Computed values

Q: What does r2SCAN give for sodium barium antimonide (Na$_5$Ba$_2$Sb$_3$) (#139)?
A: The ΔE$_f$ is -0.85 eV atom⁻¹.

Q: What does r2SCAN give for the U-Au-Pb compound UAu$_2$Pb (#139)?
A: The ΔE$_f$ is -0.36 eV atom⁻¹.

Task: estimate the LDA result for VCr4Ge3 (I4/mcm).
Answer: ΔE$_f$ -0.10 eV atom⁻¹

Task: estimate the PBE result for the Ce-Ta compound CeTa$_3$ (#221).
Answer: ΔE$_f$ 0.57 eV atom⁻¹

Task: estimate the r2SCAN result for rubidium lithium indium oxide (Rb$_2$Li$_3$InO$_4$) (#72).
Answer: ΔE$_f$ -1.74 eV atom⁻¹

Task: estimate the r2SCAN result for VMo3As (P4/nmm).
Answer: ΔE$_f$ -0.16 eV atom⁻¹

Task: estimate the r2SCAN result for K3InV2O8 (P-3m1).
Answer: ΔE$_f$ -2.41 eV atom⁻¹

Task: estimate the r2SCAN result for BaSr3ZnF10 (I4mm).
Answer: ΔE$_f$ -3.88 eV atom⁻¹